When Mn3 Nb2 Pd1 (Ama2) is calculated with DFT (r2SCAN), the largest local spin moment inside an integration sphere is 3.27 Bohr magnetons and the stabilization energy of the best altermagnetic state over the best competing magnetic state is -47 meV per magnetic atom.